First-principles data

## gas-phase ion-pair formation e⁻ + Cu(nacnac)(CNMe) → Cu(nacnac)⁺ + CNMe⁻ (as loosely held pieces) + e⁻, CNMe: methyl isocyanide, nacnac: N,N'-dimethyl-2,4-pentanediiminato
PBE0-D3(BJ)//ωB97X-D3(BJ) results
remark: not checked against measurements
thermodynamic threshold energy at 0 K: 8.48 eV

## gas-phase dissociative ionization e⁻ + BCl2(hmds) → BCl(hmds)⁺ + Cl + 2 e⁻, hmds: bis(trimethylsilyl)amido
ωB97M-V//ωB97X-D3(BJ) results
remark: not checked against measurements
thermodynamic threshold energy at 0 K: 10.27 eV